Calculated properties

Crystal	Space group	System	Functional	Remark	Result
K4HClBr2	P2/m	v(Br)^{0} center (site 2 of 2), 32-atom cell	r²SCAN	-	net spin magnetization integrated over the cell 1 μ_B; maximum local spin moment 0.018 μ_B
PtAuCuIn intermetallic	I-4m2	Fe(Pt) center, 1 in 8	PBEsol	doubtful	net spin magnetization integrated over the cell 2.194 μ_B
Ca3PBr3	Pm-3m	Cu(Ca) center, 8.33% Cu	PBEsol	doubtful: the moment doesn't fit the electron count, so bands are partly filled on this k-mesh	net spin magnetization integrated over the cell 0.786 μ_B; maximum local spin moment 0.255 μ_B
Pb4AsI5	P-1	Pb(I)^{0} center (site 1 of 3), 30-atom cell	DD-RSH-CAM	doubtful	net spin magnetization integrated over the cell 1 μ_B; maximum local spin moment 0.190 μ_B
RbNa5As2	Immm	neutral Rb vacancy, 32-atom cell	Hartree-Fock	doubtful: the run may have ended in a false, metastable or unconverged electronic or spin state	net spin magnetization integrated over the cell 3 μ_B; maximum local spin moment 0.285 μ_B
cesium lithium nickel sulfide (Cs4LiNi5S8)	Cm	far pair	PBEsol	doubtful: the moment doesn't fit the electron count, so bands are partly filled on this k-mesh	net spin magnetization integrated over the cell 1.703 μ_B; maximum local spin moment 0.229 μ_B
K2NiF4-type Ba2ZrO4	-	As(O) center (next to 2 Zr), 1 in 20	TASK	-	net spin magnetization integrated over the cell 1 μ_B; maximum local spin moment 0.388 μ_B
calcium bismuth titanium oxide (CaBi2TiO6)	R3	Hf(Bi) center (3-fold site), 1 in 6	r²SCAN	-	net spin magnetization integrated over the cell 1 μ_B; maximum local spin moment 0.394 μ_B